Relaxed structures from a DFT study of interstitial O at the threading mixed (a+c) dislocation in GaN (P63mc)

They can include metastable forms and reference structures, such as a clean host or a free molecule. Learned potentials proposed many of the starting structures, and made any amorphous part.

The defect in the dipole's cell (Ga336N336O, charge +2), relaxed in r2SCAN:
673
Lattice="19.2073 -19.3712 2.4399 18.9034 19.3712 -3.2153 0 0 10.3674" pbc="T T T"
N 16.965 11.989 -1.86
N 21.708 9.222 -1.785
N 20.175 11.986 -1.76
N 23.339 12.002 -1.803
N 15.497 14.829 -1.794
N 18.74 14.764 -1.653
N 21.929 14.764 -1.639
Ga 28.024 7.499 -1.513
Ga 13.69 10.131 -1.536
Ga 26.446 10.181 -1.386
N 20.641 17.533 -1.429
N 17.469 17.56 -1.432
Ga 16.9 10.108 -1.271
Ga 15.36 12.926 -1.299
Ga 24.893 7.452 -1.216
Ga 20.116 10.134 -1.152
Ga 23.296 10.17 -1.19
Ga 24.942 12.922 -1.195
Ga 26.557 4.779 -1.148
Ga 18.543 7.349 -1.145
Ga 21.746 7.399 -1.096
Ga 18.587 12.893 -1.123
Ga 21.781 12.909 -1.093
Ga 23.474 4.672 -0.954
Ga 17.183 15.688 -0.984
Ga 20.315 4.62 -0.922
Ga 20.376 15.67 -0.934
Ga 28.31 2.223 -0.816
Ga 25.348 1.957 -0.709
N 31.001 2.227 -0.746
Ga 19.109 18.45 -0.705
Ga 35.478 0.973 -0.627
Ga 19.12 1.826 -0.631
Ga 22.255 1.878 -0.642
Ga 32.573 1.134 -0.485
Ga 30.422 -0.844 -0.357
Ga 27.307 -0.721 -0.358
N 32.603 4.774 -0.378
Ga 24.195 -0.879 -0.333
N 7.089 4.642 -0.278
Ga 12.85 0.532 -0.131
Ga 34.214 3.804 -0.112
N 10.361 4.573 -0.109
N 8.867 7.395 -0.056
Ga 26.226 -3.608 0.035
Ga 9.888 0.838 0.029
Ga 6.746 0.91 0.038
Ga 3.597 0.918 0.053
N 10.528 10.203 0.115
N 31.376 -4.458 0.174
N 12.122 7.32 0.228
Ga 16.796 -3.797 0.307
Ga 5.458 3.696 0.265
Ga 8.663 3.661 0.333
N 29.537 4.838 0.274
Ga 28.011 -6.428 0.384
Ga 29.562 -3.893 0.448
N 13.726 4.402 0.407
N 27.989 7.478 0.428
N 13.727 10.17 0.435
Ga 31.136 3.92 0.525
Ga 7.215 6.466 0.459
Ga 11.933 3.567 0.56
Ga 10.432 6.405 0.647
N 15.329 7.279 0.594
N 26.407 10.188 0.559
N 12.207 -4.762 0.713
N 24.887 7.426 0.729
N 16.918 10.121 0.694
N 15.379 12.963 0.667
Ga 15.402 -6.577 0.822
Ga 31.316 -6.382 0.772
N 26.583 4.698 0.794
N 18.562 7.332 0.818
N 20.114 10.139 0.804
N 23.276 10.173 0.76
N 18.575 12.919 0.836
N 24.896 12.95 0.754
N 10.644 -7.421 0.869
N 17.122 4.503 0.922
Ga 29.619 6.622 0.901
N 21.754 7.381 0.858
Ga 12.086 9.191 0.881
N 21.751 12.932 0.86
N 33.492 -1.678 1.013
N 20.351 4.585 1.038
N 23.508 4.631 0.997
Ga 13.676 6.28 1.023
N 17.139 15.726 0.975
N 20.328 15.706 1.021
N 28.634 2.021 1.097
Ga 28.02 9.286 1.05
Ga 13.711 12.03 1.098
N 7.55 -7.376 1.221
Ga 13.849 -4.053 1.174
N 25.473 1.884 1.245
Ga 15.285 9.161 1.197
N 19.046 18.493 1.248
Ga 12.279 -6.572 1.32
N 9.227 -4.66 1.255
Ga 33.178 -3.561 1.297
N 35.413 1.009 1.333
N 16.006 1.637 1.345
N 19.159 1.782 1.327
N 22.316 1.84 1.314
Ga 26.499 6.552 1.298
Ga 24.878 9.26 1.328
N 32.345 1.231 1.399
Ga 28.194 3.878 1.405
Ga 16.952 6.395 1.402
Ga 18.515 9.196 1.403
Ga 21.717 9.23 1.446
Ga 16.948 11.971 1.359
Ga 23.344 11.997 1.432
Ga 15.477 14.781 1.42
Ga 10.69 -9.217 1.485
N 6.163 -4.603 1.486
N 30.346 -0.626 1.47
Ga 20.185 6.453 1.541
Ga 23.364 6.491 1.505
Ga 20.166 11.976 1.468
N 11.203 -1.983 1.555
N 24.24 -0.919 1.621
N 27.377 -0.852 1.593
Ga 15.593 3.508 1.577
Ga 18.72 14.74 1.571
Ga 21.913 14.747 1.591
N 8.062 -1.847 1.676
N 14.764 -1.369 1.695
N 17.904 -1.058 1.715
N 21.081 -0.963 1.655
Ga 18.798 3.653 1.737
Ga 25.117 3.75 1.663
Ga 9.165 -6.495 1.767
Ga 10.832 -3.82 1.838
N 4.903 -1.831 1.756
Ga 35.177 -0.865 1.756
N 12.833 0.567 1.798
Ga 21.98 3.706 1.757
N 34.164 3.847 1.815
Ga 17.448 17.531 1.793
Ga 20.615 17.512 1.799
N 23.043 -3.708 1.944
N 19.881 -3.749 2.015
N 26.259 -3.67 1.995
Ga 32.148 -0.618 1.967
N 3.61 0.942 2.008
N 6.766 0.941 1.993
N 9.903 0.884 1.98
Ga 23.942 0.957 2.031
Ga 27.137 1.047 1.956
Ga 30.419 1.628 2.008
N 23.084 -14.721 2.125
Ga 7.771 -3.705 2.125
Ga 17.661 0.828 2.096
Ga 20.789 0.912 2.069
N 19.923 -14.713 2.191
N 21.631 -6.484 2.188
N 24.826 -6.454 2.18
N 16.776 -3.884 2.245
Ga 4.639 -3.69 2.249
Ga 14.653 0.573 2.242
Ga 33.943 2.005 2.158
N 5.479 3.722 2.223
N 21.641 -11.975 2.27
N 24.836 -11.967 2.256
N 23.278 -9.22 2.264
N 26.492 -9.2 2.33
N 28.059 -6.411 2.345
N 29.535 -3.622 2.303
Ga 29.01 -1.71 2.339
N 8.693 3.7 2.296
N 16.814 -14.647 2.381
N 18.487 -11.961 2.427
N 20.101 -9.242 2.356
N 18.479 -6.538 2.366
Ga 19.55 -1.884 2.432
Ga 22.707 -1.837 2.378
Ga 25.863 -1.784 2.364
Ga 12.88 -1.403 2.399
Ga 9.711 -1.003 2.38
Ga 6.53 -0.93 2.448
N 31.05 3.66 2.415
N 7.238 6.49 2.419
Ga 19.669 -18.454 2.531
Ga 16.39 -2.038 2.525
Ga 3.363 -0.923 2.49
N 11.968 3.597 2.519
N 16.942 -9.255 2.611
N 10.467 6.43 2.613
Ga 21.498 -15.679 2.727
N 15.336 -11.938 2.741
N 31.354 -6.313 2.74
Ga 21.493 -4.62 2.687
Ga 24.667 -4.58 2.672
Ga 11.569 1.697 2.713
Ga 8.394 1.817 2.725
Ga 2.073 1.851 2.739
Ga 5.229 1.852 2.713
Ga 18.372 -15.661 2.841
Ga 23.239 -7.369 2.848
N 15.344 -6.559 2.761
Ga 32.638 4.64 2.813
N 29.562 6.496 2.838
Ga 20.075 -12.909 2.941
Ga 23.232 -12.905 2.855
Ga 21.702 -10.148 2.938
Ga 24.875 -10.129 2.918
Ga 20.092 -7.405 2.948
Ga 26.434 -7.341 2.918
Ga 18.391 -4.683 2.852
Ga 27.891 -4.53 2.851
Ga 7.109 4.614 2.945
N 12.118 9.196 2.852
Ga 28.085 -10.122 3.049
N 13.791 -9.237 2.999
N 13.73 -3.779 2.994
N 13.734 6.296 3.001
N 27.977 9.231 2.99
Ga 18.559 -10.153 3.114
Ga 10.365 4.527 3.105
N 13.722 12.062 3.069
Ga 16.95 -12.867 3.171
N 12.208 -11.895 3.188
Ga 16.97 -7.437 3.227
Ga 29.678 -7.292 3.168
N 33.125 -3.535 3.242
N 26.448 6.494 3.238
Ga 8.854 7.374 3.162
N 15.31 9.17 3.168
N 12.217 -6.526 3.26
Ga 15.319 -4.721 3.319
N 28.11 3.759 3.338
N 24.852 9.237 3.273
Ga 10.49 10.182 3.328
N 16.959 11.995 3.325
Ga 15.415 -10.141 3.438
N 10.639 -9.204 3.426
Ga 31.382 -4.46 3.407
N 16.977 6.379 3.367
Ga 12.081 7.289 3.438
N 18.525 9.197 3.364
N 21.71 9.22 3.399
N 20.172 11.989 3.425
N 23.34 11.998 3.381
N 15.484 14.841 3.391
N 15.534 3.519 3.516
Ga 29.756 4.699 3.525
N 20.177 6.431 3.497
N 23.335 6.456 3.455
N 18.729 14.775 3.533
N 21.925 14.765 3.545
Ga 13.828 -12.809 3.592
N 25.062 3.694 3.607
Ga 13.754 4.41 3.64
Ga 13.682 10.148 3.645
Ga 13.842 -7.44 3.658
N 9.106 -6.461 3.71
N 35.108 -0.823 3.711
N 18.76 3.622 3.694
N 21.938 3.662 3.71
Ga 28.054 7.438 3.665
N 10.736 -3.739 3.774
Ga 15.295 7.282 3.804
Ga 26.457 10.16 3.798
N 20.631 17.539 3.756
N 17.445 17.584 3.755
Ga 12.27 -10.1 3.855
N 32.11 -0.564 3.887
N 27.05 0.987 3.909
N 30.246 1.322 3.91
Ga 16.898 10.112 3.913
Ga 15.349 12.931 3.881
Ga 12.352 -4.725 3.959
N 17.614 0.786 4.045
N 20.738 0.861 4.021
N 23.882 0.9 3.984
Ga 26.609 4.732 4.032
Ga 18.545 7.35 4.039
Ga 24.91 7.433 3.966
Ga 20.117 10.135 4.031
Ga 23.301 10.163 3.993
Ga 24.945 12.915 3.988
Ga 10.711 -7.411 4.114
N 7.702 -3.657 4.071
N 33.855 2.09 4.092
Ga 17.075 4.552 4.135
Ga 21.752 7.395 4.087
Ga 18.582 12.899 4.06
Ga 21.782 12.908 4.09
N 4.582 -3.65 4.201
Ga 33.491 -1.746 4.245
N 14.615 0.545 4.175
Ga 23.495 4.661 4.228
Ga 17.168 15.702 4.197
Ga 20.372 15.673 4.249
N 22.658 -1.89 4.332
N 25.813 -1.847 4.317
N 28.947 -1.76 4.297
N 12.825 -1.33 4.335
N 9.649 -0.951 4.339
Ga 28.549 2.093 4.334
Ga 20.323 4.618 4.262
N 19.501 -1.94 4.387
N 3.3 -0.881 4.443
N 6.466 -0.882 4.403
N 19.659 -18.425 4.487
Ga 7.579 -7.381 4.464
Ga 9.257 -4.689 4.499
N 16.388 -2.118 4.475
Ga 32.171 1.319 4.505
Ga 22.276 1.875 4.538
Ga 25.418 1.932 4.457
Ga 19.099 18.456 4.48
N 21.446 -4.662 4.639
N 24.645 -4.615 4.633
Ga 30.312 -0.536 4.583
Ga 35.347 0.975 4.568
Ga 15.981 1.709 4.568
Ga 19.127 1.825 4.552
N 21.506 -15.659 4.68
Ga 6.158 -4.62 4.723
N 11.503 1.784 4.671
N 2.003 1.89 4.692
N 5.174 1.893 4.667
N 8.349 1.867 4.681
N 18.358 -15.644 4.791
N 23.239 -12.888 4.809
N 23.224 -7.383 4.802
N 18.315 -4.742 4.796
N 27.908 -4.555 4.801
Ga 11.15 -2.073 4.789
Ga 27.322 -0.79 4.798
N 32.546 4.763 4.77
N 20.062 -12.898 4.89
N 21.688 -10.147 4.889
N 24.885 -10.12 4.875
N 20.049 -7.428 4.895
N 26.45 -7.343 4.88
Ga 8.031 -1.883 4.904
Ga 14.734 -1.288 4.934
Ga 17.878 -0.998 4.937
Ga 21.046 -0.924 4.882
Ga 24.199 -0.881 4.851
N 7.086 4.643 4.907
N 28.112 -10.112 5.014
Ga 4.875 -1.854 4.985
Ga 34.175 3.83 5.037
N 16.914 -12.861 5.111
N 18.521 -10.159 5.058
N 29.715 -7.288 5.139
Ga 12.85 0.533 5.053
N 10.36 4.574 5.075
N 8.867 7.398 5.128
N 16.901 -7.474 5.17
Ga 19.859 -3.711 5.248
Ga 23.004 -3.675 5.171
Ga 26.198 -3.625 5.222
Ga 9.886 0.839 5.213
Ga 3.58 0.919 5.237
Ga 6.74 0.911 5.222
Ga 18.142 -17.502 5.256
N 15.203 -4.816 5.256
N 10.528 10.211 5.299
Ga 19.972 -14.748 5.428
Ga 23.119 -14.748 5.355
N 15.355 -10.172 5.379
Ga 21.623 -6.46 5.421
Ga 24.798 -6.43 5.406
N 31.321 -4.397 5.351
Ga 29.473 -3.571 5.44
Ga 5.453 3.696 5.449
N 12.121 7.322 5.411
N 13.756 -12.878 5.524
Ga 21.668 -11.986 5.504
Ga 24.844 -11.978 5.483
Ga 23.278 -9.213 5.494
Ga 16.792 -3.801 5.492
Ga 8.66 3.661 5.517
N 29.685 4.673 5.493
Ga 16.875 -14.698 5.623
Ga 20.123 -9.235 5.593
Ga 26.475 -9.198 5.553
N 13.766 -7.484 5.598
Ga 18.495 -6.511 5.607
Ga 28.016 -6.391 5.572
N 13.725 4.403 5.591
Ga 7.214 6.467 5.642
N 28.012 7.432 5.601
N 13.725 10.174 5.616
Ga 18.532 -11.98 5.667
Ga 11.932 3.568 5.743
N 26.417 10.171 5.741
N 12.204 -10.149 5.794
Ga 10.431 6.407 5.83
N 15.328 7.281 5.777
N 15.376 12.972 5.849
Ga 16.982 -9.27 5.852
Ga 31.277 -6.316 5.936
N 12.203 -4.774 5.896
Ga 31.315 3.806 5.924
N 24.894 7.421 5.911
N 16.916 10.124 5.878
N 23.279 10.17 5.943
N 24.9 12.943 5.936
Ga 15.395 -11.985 5.984
Ga 15.398 -6.589 6.007
N 26.599 4.695 5.972
Ga 29.645 6.541 6.035
N 18.562 7.334 6.001
N 21.755 7.381 6.041
N 20.114 10.138 5.987
N 18.575 12.918 6.019
N 21.752 12.93 6.043
N 10.644 -7.441 6.053
N 17.121 4.504 6.105
Ga 12.085 9.194 6.063
Ga 13.844 -9.272 6.242
N 33.482 -1.667 6.222
N 20.351 4.586 6.221
N 23.51 4.634 6.178
Ga 13.676 6.281 6.206
Ga 28.032 9.256 6.223
N 17.139 15.725 6.156
N 20.329 15.704 6.204
N 28.572 1.99 6.305
Ga 13.713 12.031 6.273
Ga 12.279 -11.939 6.435
N 7.554 -7.391 6.407
N 9.226 -4.668 6.438
Ga 13.845 -4.066 6.357
Ga 33.114 -3.598 6.426
N 25.441 1.897 6.413
N 31.974 1.919 6.356
Ga 15.284 9.162 6.379
N 19.052 18.492 6.433
Ga 12.277 -6.585 6.505
N 30.342 -0.55 6.541
N 35.289 1.049 6.529
N 16.005 1.637 6.528
N 19.156 1.783 6.51
N 22.306 1.843 6.494
Ga 28.203 3.852 6.543
Ga 26.507 6.546 6.476
Ga 24.882 9.256 6.509
Ga 16.947 11.974 6.542
Ga 16.952 6.395 6.585
Ga 18.514 9.198 6.586
Ga 21.718 9.231 6.629
Ga 23.346 11.995 6.615
Ga 15.475 14.787 6.604
Ga 10.696 -9.241 6.669
N 6.163 -4.608 6.67
N 11.203 -1.987 6.739
N 27.332 -0.815 6.737
Ga 20.185 6.455 6.723
Ga 23.365 6.493 6.686
Ga 20.166 11.976 6.65
N 21.078 -0.962 6.839
N 24.234 -0.913 6.808
Ga 15.592 3.509 6.76
Ga 25.117 3.758 6.837
Ga 18.721 14.737 6.753
Ga 21.914 14.744 6.774
Ga 9.167 -6.505 6.95
N 8.061 -1.85 6.86
N 4.899 -1.832 6.94
N 14.765 -1.367 6.88
N 17.903 -1.058 6.898
Ga 18.797 3.654 6.919
Ga 21.979 3.708 6.938
Ga 10.832 -3.825 7.022
Ga 35.158 -0.838 6.954
N 12.831 0.564 6.982
Ga 30.231 1.311 6.977
N 34.114 3.933 7
Ga 17.459 17.519 6.979
Ga 20.621 17.507 6.983
N 23.04 -3.707 7.129
Ga 32.047 -0.868 7.131
Ga 27.048 1.052 7.127
N 18.05 -17.46 7.21
N 19.879 -3.749 7.199
N 26.247 -3.657 7.185
N 3.596 0.943 7.191
N 6.761 0.939 7.176
N 9.9 0.882 7.163
Ga 23.921 0.962 7.209
N 23.077 -14.722 7.309
Ga 7.771 -3.709 7.308
Ga 17.658 0.829 7.279
Ga 20.782 0.913 7.251
Ga 33.806 2.092 7.295
N 19.91 -14.718 7.377
N 24.835 -11.965 7.44
N 23.277 -9.219 7.448
N 21.63 -6.484 7.372
N 24.825 -6.45 7.364
N 16.773 -3.884 7.429
Ga 4.639 -3.692 7.433
N 29.484 -3.482 7.372
Ga 14.652 0.573 7.426
N 5.474 3.721 7.406
N 21.638 -11.976 7.454
N 20.1 -9.243 7.54
N 26.495 -9.19 7.515
N 18.477 -6.538 7.549
N 28.068 -6.378 7.537
Ga 28.962 -1.608 7.462
N 8.691 3.699 7.479
N 16.802 -14.646 7.565
N 18.483 -11.962 7.611
Ga 19.549 -1.884 7.616
Ga 22.704 -1.837 7.56
Ga 25.857 -1.778 7.553
Ga 12.881 -1.408 7.583
Ga 9.711 -1.005 7.563
Ga 6.529 -0.931 7.631
N 7.237 6.489 7.602
Ga 19.623 -18.451 7.715
Ga 16.39 -2.038 7.708
Ga 3.359 -0.923 7.674
N 11.966 3.596 7.702
N 16.938 -9.256 7.794
O 31.06 4.108 7.787
N 10.466 6.428 7.796
Ga 21.488 -15.679 7.91
N 15.332 -11.94 7.924
N 15.34 -6.561 7.945
N 31.349 -6.295 7.916
Ga 21.493 -4.62 7.871
Ga 24.669 -4.577 7.858
Ga 11.567 1.695 7.896
Ga 8.392 1.816 7.908
Ga 2.057 1.852 7.919
Ga 5.223 1.851 7.895
Ga 18.351 -15.666 8.022
Ga 23.23 -12.904 8.039
Ga 23.24 -7.367 8.031
Ga 18.39 -4.683 8.034
Ga 27.942 -4.472 7.992
N 29.532 6.612 7.976
N 12.122 9.191 8.035
Ga 20.071 -12.911 8.124
Ga 21.702 -10.148 8.122
Ga 24.878 -10.124 8.1
Ga 20.091 -7.405 8.131
Ga 26.442 -7.323 8.092
Ga 7.107 4.612 8.128
Ga 32.741 4.841 8.089
Ga 28.085 -10.118 8.231
N 13.784 -9.243 8.181
N 13.727 -3.78 8.174
N 13.735 6.293 8.184
N 27.965 9.271 8.166
N 13.745 12.036 8.246
Ga 18.557 -10.153 8.296
Ga 29.678 -7.282 8.346
Ga 10.364 4.525 8.288
Ga 8.853 7.371 8.345
Ga 16.946 -12.865 8.355
N 12.202 -11.902 8.369
Ga 16.969 -7.437 8.409
N 12.213 -6.529 8.444
N 33.113 -3.513 8.404
N 26.435 6.53 8.422
N 15.316 9.161 8.35
Ga 15.318 -4.72 8.502
N 28.056 3.838 8.476
N 18.526 9.195 8.547
N 24.846 9.25 8.455
Ga 10.492 10.169 8.512
Ga 15.412 -10.14 8.616
N 10.638 -9.211 8.609
Ga 31.406 -4.467 8.597
N 16.977 6.377 8.55
N 23.327 6.464 8.637
Ga 12.082 7.285 8.621
Ga 13.82 -12.824 8.741
N 15.532 3.518 8.699
Ga 29.588 4.904 8.74
N 20.174 6.431 8.68
Ga 13.839 -7.444 8.841
N 25.037 3.712 8.786
Ga 13.753 4.408 8.824
N 9.105 -6.465 8.892
N 35.118 -0.818 8.9
N 30.072 1.757 8.938
N 18.756 3.622 8.877
N 21.926 3.664 8.892
Ga 12.265 -10.11 9.039
N 10.735 -3.741 8.956
N 32.06 -0.539 9.018
Ga 15.297 7.277 8.989
Ga 12.351 -4.727 9.143
N 26.953 1.025 9.079
N 17.61 0.786 9.228
N 20.727 0.86 9.204
N 23.849 0.901 9.165
N 34.014 2.088 9.234
Ga 10.709 -7.417 9.297
N 7.702 -3.66 9.254
N 28.898 -1.461 9.327
Ga 17.073 4.552 9.318
N 4.584 -3.654 9.384
Ga 33.511 -1.752 9.436
N 14.613 0.545 9.358
N 22.659 -1.891 9.515
N 25.828 -1.824 9.51
N 12.826 -1.332 9.518
N 9.65 -0.952 9.522
Ga 7.583 -7.391 9.645
N 19.502 -1.939 9.57
N 3.304 -0.883 9.627
N 6.468 -0.884 9.586
N 19.619 -18.417 9.669
Ga 9.257 -4.692 9.682
N 16.39 -2.115 9.658
N 21.454 -4.66 9.823
N 24.668 -4.606 9.82
Ga 15.979 1.71 9.752
N 5.184 1.893 9.849
N 21.496 -15.658 9.863
Ga 6.16 -4.625 9.905
N 11.504 1.783 9.854
N 2.031 1.891 9.87
N 8.353 1.866 9.864
N 18.335 -15.633 9.971
N 23.238 -12.889 9.992
N 23.229 -7.379 9.986
N 18.321 -4.737 9.979
N 27.962 -4.542 9.98
Ga 11.151 -2.075 9.972
N 20.061 -12.896 10.073
N 21.691 -10.146 10.072
N 24.885 -10.121 10.058
N 20.053 -7.424 10.078
N 26.449 -7.345 10.057
Ga 8.033 -1.885 10.087
Ga 14.735 -1.287 10.116
Ga 17.879 -0.996 10.12
Ga 21.046 -0.923 10.065
N 18.526 -10.151 10.24
N 28.112 -10.115 10.197
Ga 4.879 -1.857 10.168
N 16.916 -12.841 10.297
N 29.726 -7.298 10.323
Ga 18.098 -17.488 10.429
N 16.908 -7.458 10.351
N 15.205 -4.805 10.439
Ga 19.865 -3.708 10.431
Ga 23.014 -3.673 10.355
Ga 23.115 -14.749 10.538
Ga 19.963 -14.747 10.611
N 15.368 -10.129 10.557
Ga 21.627 -6.457 10.604
Ga 24.802 -6.425 10.591
N 13.769 -12.763 10.687
Ga 21.669 -11.985 10.687
Ga 24.843 -11.979 10.666
Ga 23.28 -9.211 10.677
Ga 26.473 -9.204 10.736
Ga 16.87 -14.678 10.808
Ga 20.128 -9.231 10.777
N 13.769 -7.465 10.78
Ga 18.502 -6.503 10.79
Ga 18.539 -11.971 10.851
N 12.204 -10.104 10.978
Ga 16.996 -9.248 11.036
Ga 15.418 -11.926 11.164
Ga 13.849 -9.248 11.426
Ga 12.27 -11.884 11.615
N 18.128 -17.448 12.375
